DFT results

tetragonal Hg5S4Se (I4/mmm); PET-OMAD-S (machine-learned potential); formation energy -0.1 eV/atom
monoclinic Li2InBiTe4 (P2/m); HSE; formation energy -0.6 eV/atom
NaGeAs (R3m); AM05 (remark: doubtful: it includes the strain energy of another functional's geometry); formation energy -0.3 eV/atom
tetragonal Zr3ScIn2Al2 (I4mm); GGA-PBEsol; formation energy -0.4 eV/atom
CrFePt2Pd2Cu2 (C222); DFT-LDA (remark: not the ground state; doubtful: it includes the strain energy of another functional's geometry); formation energy -0.1 eV/atom
tetragonal Ca2RhN2 (I4/mmm); r2SCAN+rVV10; formation energy -0.8 eV/atom
tetragonal YMnSi (P4/nmm); rSCAN (remark: doubtful: it includes the strain energy of another functional's geometry); formation energy -0.6 eV/atom
Pt5Pb3 (Cmmm); HSE; formation energy -0.1 eV/atom
AuCuHgSnS4 (I-4); SCAN+rVV10; formation energy -0.3 eV/atom
Ca3Y2LuRh6 (Cmmm); r²SCAN; formation energy -0.7 eV/atom
Ga2AlAsSb2 (P3m1); HSE (remark: doubtful: it includes the strain energy of another functional's geometry); formation energy -0.3 eV/atom
tetragonal Sr2AuAg (P4/mmm); PET-OMAD-S (machine-learned potential); formation energy -0.4 eV/atom
Fe2Rh6Al3Ga (I4mm); PET-OMat-S (machine-learned potential); formation energy -0.7 eV/atom
Sn3Se3S2Te (P1); rVV10; formation energy -0.3 eV/atom
cubic CsRbSiH6 (F-43m); MACE-MPA-0 (machine-learned potential); formation energy -0.2 eV/atom
tetragonal SrPd2SiP (I4mm); r²SCAN; formation energy -0.9 eV/atom
rhombohedral CoNi3 (R-3m); GGA-PBEsol; formation energy 0.0 eV/atom
orthorhombic KTlSeS (Ima2); GGA-PBEsol; formation energy -0.6 eV/atom
orthorhombic BaSrRu4Ge2AsP (Amm2); PET-OMAD-S (machine-learned potential); formation energy -0.6 eV/atom
triclinic BeZnGe2P2As2 (P1); HSE; formation energy -0.3 eV/atom
tetragonal Zn4SnSe5 (I4/mmm); MACE-MPA-0 (machine-learned potential); formation energy -0.4 eV/atom
Mg2ScZrAu2Cu2 (P-4m2); r²SCAN; formation energy -0.5 eV/atom
rhombohedral Ag2SrSnCl6 (R3); GGA-PBEsol; formation energy -1.2 eV/atom
hexagonal VRuNi (P-6m2); r²SCAN; formation energy -0.1 eV/atom
NbAu3 (P4/mmm); DFT-LDA; formation energy -0.2 eV/atom
monoclinic In2AlP3 (Cm); GGA-PBEsol; formation energy -0.1 eV/atom
hexagonal TaRhP (P-62m); vdW-DF3-opt1 (remark: doubtful: it includes the strain energy of another functional's geometry); formation energy -0.8 eV/atom
HfTi2CuAu2Al3 (Amm2); GGA-PBEsol; formation energy -0.5 eV/atom
rhombohedral MgHgZn3Se5 (R3m); r2SCAN+D3(BJ) (remark: doubtful: it includes the strain energy of another functional's geometry); formation energy -0.8 eV/atom
trigonal Ga4PAs3 (P3m1); GGA-PBEsol; formation energy -0.3 eV/atom
monoclinic Mg3SSeTe (Cm); HSE; formation energy -1.3 eV/atom
monoclinic GaIn3As4 (P2/m); DFT-LDA (remark: doubtful: it includes the strain energy of another functional's geometry); formation energy 0.0 eV/atom